DFT results

the reaction Ni(cyclo[CCHCHCHCH])(Cp)* → Ni(Cp)* + cyclo[CCHCHCHCH]* on Al/Ni-terminated NiAl(110)
functional: optB88-vdW//rev-vdW-DF2
remark: this method puts whole depositions too far uphill
Δ_rE for separately adsorbed species: -0.18 eV

dissociation of adsorbed CH3CHCH2 into adsorbed CH3CCH2 and an adsorbed H atom on Ni-terminated δ-Ni2Si(100) (axes b < a < c)
functional: optB88-vdW//rev-vdW-DF2
remark: not checked against measurements
Δ_rE for separately adsorbed species: 0.66 eV

(100)-(2×1) Si0.5Ge0.5 with one F on each dimer atom, etch step (*Ge)SiF3 + H(g) → *Ge• + SiHF3(g) (H• breaking the last Si-Ge back bond, from the Si side; once the site has reacted with 2 F2), 1.22 nm² cell, Si site starting with 1.56, 1.59 and 1.59 Å bonds to F and one 2.36 Å bond to Ge
functional: RPBE//r2SCAN+rVV10
remark: not checked against measurements; its electronic state is in doubt; one random arrangement of the alloy
final-state energy before desorption, relative to the separated reactants: -2.40 eV
product desorption energy: -0.21 eV

bare W(110) surface, reaction Ta(NtBu)(NMe2)3 → Ta(NtBu)(NMe2)2* + NMe2* (Ta(NtBu)(NMe2)3 = (tert-butylimido)tris(dimethylamido)tantalum) at a full inhibitor layer of butanethiol (bound by BuSH → C4H9* + S* + ½ H2; 2.7 per nm²), less one molecule per cell,, A = 1.48 nm² per cell
functional: optB88-vdW//r2SCAN+rVV10
remark: not checked against measurements; the inhibitors move aside, over an unknown barrier
ΔE, separated reactants → adsorbed products: -1.26 eV

elementary step Al(C2H5)3* + RhCl3* → Al(C2H5)3Cl* + RhCl2* on Al/Rh-terminated RhAl(110)
functional: rev-vdW-DF2
remark: this method puts whole depositions too far uphill
Δ_rE for separately adsorbed species: -0.31 eV

reaction MoH2Cp2* → MoHCp2* + H* on Si-terminated hexagonal MoSi2(10-11)
functional: rev-vdW-DF2
remark: this method puts whole depositions too far uphill; the surface itself rearranges
Δ_rE for separately adsorbed species: -1.12 eV

the reaction Ni(tmeda)Cl2* + SiCl3* → Ni(tmeda)Cl* + SiCl4* on Si-terminated NiSi2(111), tmeda: tetramethylethylenediamine
functional: rev-vdW-DF2
remark: this method puts whole depositions too far uphill
Δ_rE for separately adsorbed species: -0.71 eV

the reaction MoO(CH3)F3* + H* → MoOF3* + CH4* on Mo(110)
functional: RPBE//rev-vdW-DF2
remark: this method puts whole depositions too far uphill
Δ_rE for separately adsorbed species: -0.54 eV